Crystal, Case, Functional, Remark, C_Q(⁶⁷Zn) [MHz]
a-Ga-Zn-O (cation ratio Ga:Zn = 1:2), "Zn atom (bonded to 4 O; 3.80 Å from the defect) at an O vacancy (charge 0; the missing O was bonded to 1 Ga and 3 Zn; nearest metals Zn at 1.6 Å, Zn at 1.7 Å, Ga at 1.8 Å, Zn at 2.3 Å and Zn at 3.5 Å)", LAK on r2SCAN geometries, such values missed their lab check; a learned potential made the glass, -21.6
amorphous In-Zn oxide (In:Zn = 1:2), "Zn atom (bonded to 4 O at 1.89 to 2.09 Å), defect-free, quenched sample 7", HSE06 on r2SCAN geometries, such values missed their lab check; a learned potential made the glass, -30.2